First-principles data

DFT-r2SCAN run on MoN in Pnma, #62, S trapped at a vacancy of Mo (remark: not checked against measurements; the small cell strains the interstitial, raising its energy) finished: common logarithm of the vacancy content per matrix atom that puts half of the S in S–vacancy complexes at 100 °C = -19.6, common logarithm of the vacancy content per matrix atom that puts half of the S in S–vacancy complexes at 400 °C = -10.9, common logarithm of the vacancy content per matrix atom that puts half of the S in S–vacancy complexes at 800 °C = -6.8
DFT-r2SCAN run on Ti₂N in P4₂/mnm, #136, S trapped at a vacancy of N (remark: not checked against measurements; the lowest interstitial has a host atom off its site, which may take a high barrier to reach; in the undisturbed crystal it would dissolve less, bind to vacancies more strongly and perhaps move faster) finished: common logarithm of the vacancy content per matrix atom that puts half of the S in S–vacancy complexes at 100 °C = -25.6, common logarithm of the vacancy content per matrix atom that puts half of the S in S–vacancy complexes at 400 °C = -14.0, common logarithm of the vacancy content per matrix atom that puts half of the S in S–vacancy complexes at 800 °C = -8.6
r²SCAN+rVV10 on rescaled r²SCAN geometries run on WC in P-6m2, #187, S trapped at a vacancy of C (remark: not checked against measurements) finished: common logarithm of the vacancy content per matrix atom that puts half of the S in S–vacancy complexes at 100 °C = -104.7, common logarithm of the vacancy content per matrix atom that puts half of the S in S–vacancy complexes at 400 °C = -57.8, common logarithm of the vacancy content per matrix atom that puts half of the S in S–vacancy complexes at 800 °C = -36.0
r²SCAN+rVV10 on rescaled r²SCAN geometries run on ZrN in Fm-3m, S trapped at a vacancy of N (remark: not checked against measurements; the lowest interstitial has a host atom off its site, which may take a high barrier to reach; in the undisturbed crystal it would dissolve less, bind to vacancies much more strongly and perhaps move faster; the small cell strains the interstitial, raising its energy) finished: common logarithm of the vacancy content per matrix atom that puts half of the S in S–vacancy complexes at 100 °C = -79.5, common logarithm of the vacancy content per matrix atom that puts half of the S in S–vacancy complexes at 400 °C = -43.6, common logarithm of the vacancy content per matrix atom that puts half of the S in S–vacancy complexes at 800 °C = -26.9